* Sc4RhCo3 (space group P4/mmm): DFT (r2SCAN) ΔHf -0.47 eV per atom
* Li2MgGeS4 (space group I-4): hybrid DFT (HSE06) ΔHf -1.14 eV per atom
* CuBGeS4 (space group I-4, No. 82): WC (remark: doubtful: it includes the strain energy of another functional's geometry) ΔHf -0.40 eV per atom
* Ca2Mg2SiGe (space group Pmc21): DFT (r2SCAN) ΔHf -0.58 eV per atom
* Y6ScInN8 (space group P2/m, No. 10): DFT (PBEsol) ΔHf -1.64 eV per atom
* LaInSeTe (space group R3m, No. 160): DFT (PBEsol) ΔHf -1.15 eV per atom
* SnMo3S2Se6 (space group P-6m2, No. 187): r²SCAN+D3(BJ) ΔHf -0.57 eV per atom
* Zr3S2Te2Se2 (space group P1), P1 order with 60% unlike pairs: MACE-MPA-0 (machine-learned potential) (remark: doubtful: it includes the strain energy of another functional's geometry) ΔHf -1.24 eV per atom
* LiBa2O6Br (space group Fm-3m, No. 225): DFT (LDA) ΔHf -1.93 eV per atom
* Tl4CdHgS4 (space group P2/m, No. 10): DFT (r2SCAN) ΔHf -0.36 eV per atom
* MoPt4 (space group I4/mmm): r²SCAN+SOC (remark: doubtful: it includes the strain energy of another functional's geometry) ΔHf -0.20 eV per atom
* Ge2S3Se (space group Pm, No. 6): r²SCAN+D3(BJ) ΔHf -0.30 eV per atom